Computed values

Formula & Space group & Case & experimental value & Theory & Remark & Result \\
\hline
tetragonal CuAlSiTe$_{4}$ & No. 82 & - & - & DD-r²SCANH with spin-orbit coupling & - & energy by which the lowest direct gap exceeds the band gap with the DD-r2SCANH functional 0.21 eV \\
beta-Li$_{3}$N & - & ISPIN = 1 & Li3N (P6/mmm): density 1.27 g/cm³ & r²SCAN+rVV10 & - & theoretical density 1.73 g/cm^3; E$_{coh}$ 2.88 eV atom⁻¹ \\
K2Zr3Se6 & C2/m & - & - & GGA-PBE & - & theoretical density 4.48 g/cm^3; energy relative to the most stable decomposition products -36 meV atom⁻¹; E$_{coh}$ 4.69 eV atom⁻¹; DOS at the Fermi level 0.41 per eV per atom \\
tetragonal TlAlSe$_{2}$ & No. 140 & - & - & HSE06+D3 & - & ΔH$_{f}$ -0.84 eV atom⁻¹ \\
hexagonal Tl$_{3}$BO$_{3}$ & No. 176 & - & - & r²SCAN+rVV10 & - & ΔH$_{f}$ -1.46 eV atom⁻¹ \\
tetragonal BaNi$_{2}$As$_{2}$ & - & (101) surface plane, ISPIN = 1 & - & r²SCAN & - & electron work function 4.13 eV \\
trigonal TlScS$_{2}$ & No. 156 & (10$\bar{1}$3) surface plane & - & r²SCAN+rVV10 & - & surface energy per unit area 0.42 J m-2 \\
Ti2Os & I4/mmm & (001) surface & - & GGA-PBE & - & electron work function 3.88 eV \\
orthorhombic BaSc$_{2}$Te$_{4}$ & No. 62 & - & - & HSE & - & calculated energy band gap 1.04 eV \\
tetragonal Cd$_{4}$OF$_{6}$ & No. 137 & - & - & r²SCAN & - & net spin moment 0.00 μB/atom \\
rhombohedral LiPO$_{3}$ & No. 161 & - & - & GW (G₀W₀@r²SCAN) & - & calculated energy band gap 6.51 eV \\
trigonal La$_{2}$O$_{2}$Se & No. 164 & - & - & r²SCAN & - & ΔH$_{f}$ -3.40 eV atom⁻¹ \\
SrInGeH & P3m1 & (11-20) surface & - & r²SCAN+rVV10 & - & surface energy per unit area 0.92 J m-2 \\
Al$_{2}$Ga$_{2}$PSb$_{3}$ on +1%-strained Ga$_{3}$InAs$_{4}$ (cation first) & - & - & - & PBE & positive if it keeps its carrier in the second material & offset between the valence band maxima -0.313 eV; CBM offset 0.384 eV \\
rhombohedral PrAlH$_{6}$ & No. 166 & native hydrogen interstitial & - & r²SCAN, against HSE06's band edges & 4f levels left out & ionization energy of the deepest defect level, measured from the nearer band edge 0.56 eV; donor energy level below the bottom of the conduction band 0.56 eV; acceptor level of interstitial hydrogen above the valence-band maximum 2.56 eV \\
Si: the Si(001) surface with 1 C, 2 F and 1 H added, and 1 Si removed, structure 78123e & - & - & - & r²SCAN & - & energy change from the start -0.15 eV \\